Computed values

* Mn3Cu (P4/nmm), (103) surface: r²SCAN γ_surf 1.75 J m-2
* TiZr2Hf3C4N2 (#51): GGA-PBEsol magnetic moment 0.00 μB/atom
* CoCuZnGa (F-43m): r²SCAN theoretical density 8.60 g cm⁻³, E_compound − E_competing phases 71 meV atom⁻¹, cohesive energy Ec 3.31 eV/atom, density of states at the Fermi level 0.28 per eV per atom
* BaIn3AlTe7 (Pc): r2SCAN+rVV10 magnetic moment 0.00 μB/atom
* Tl2CaC2N4 (#164): r2SCAN+rVV10 energy cost of exfoliation per unit area (ΔE_exf) 19.2 meV/Å^2, non-dispersion part of the exfoliation energy 5.9 meV/Å^2
* CuTi4O2 (#194): r²SCAN formation energy from the elements -1.57 eV/atom
* WTeSe (#159): rev-vdW-DF2 magnetic moment 0.00 μB/atom
* TiTl2F6 (#166): HSE formation energy from the elements -2.88 eV/atom
* Li3Cu3Zn2Al6S14 (C222), P on S's site: the study of a defect (r2SCAN, against HSE06's band edges, with one trapped carrier's self-interaction removed) energy of formation of the defect with the Fermi energy at the gap centre, in the growth limit that favours it 0.10 eV
* Ba2ZnGaAsO3 (P4/nmm): HSE06+D3 formation energy from the elements -2.04 eV/atom
* Zn3Cd2Ca (#65): r²SCAN magnetic moment 0.00 μB/atom
* SnPd6La (#225): r²SCAN cell volume per atom 17.2 Å³/atom
* La4Ti3O12 (P21/c), ion: Cu, by: interstitial, directions: 1: a learned potential (on structures that it relaxed and DFT didn't) lowest barrier to long-range interstitial Cu migration from a machine-learned interatomic potential 2.91 eV
* Co4La3Si4I (#119): r²SCAN theoretical density 5.98 g cm⁻³, E_compound − E_competing phases 9 meV atom⁻¹, cohesive energy Ec 5.01 eV/atom, density of states at the Fermi level 0.54 per eV per atom
* Bi7Ni4AsO24 (P2/c): r2SCAN+U theoretical density 8.16 g cm⁻³, E_compound − E_competing phases 46 meV atom⁻¹
* W3TeS5 (P-62m): DD-RSH-CAM with spin-orbit coupling calculated Eg 1.10 eV